Simulation summary

[transition-state theory on r²SCAN+rVV10 (no better than guessing on published processes)] bare Mo(110) versus amorphous SiO2 with 4.1 OH per nm², initial uptake of tricarbonyl(cycloheptatriene)molybdenum after the inhibitor ethanol (100 Pa; a full layer wherever it stays), precursor at 10 Pa (remark: this method missed its lab check on sticking probabilities; first steps on ideal surfaces, not a film's selectivity; one patch of a glass that a learned potential made; the slab has a lower form; this approach missed its lab check on selectivity; uptake on Mo(110) is rough; uptake on SiO2 may be too low): log10(R_Mo(110)/R_SiO2) for uptake at 150 °C = -13.8